Pu (space group Fddd)
functional: LDA+SOC
remark: doubtful: it relaxed to a cell whose proportions differ from the given one's by over 8%
lowest zone-centre optic mode frequency (negative when imaginary): 147.5 cm-1

triclinic C52H32N6 (space group No. 2), pressurized to 1 GPa
functional: HSE06+D3(BJ)
remark: doubtful: the cell isn't fully relaxed
lowest zone-centre optic mode frequency (negative when imaginary): 41.00 cm-1

rhombohedral Ti3IrNi3Si5 (space group No. 160)
functional: MACE-MPA-0 (machine-learned potential)
lowest zone-centre optic mode frequency (negative when imaginary): 11.65 cm-1

trigonal Na2PtF6 (space group No. 164)
functional: PET-MAD-S 1.6 (machine-learned potential)
lowest zone-centre optic mode frequency (negative when imaginary): -109.8 cm-1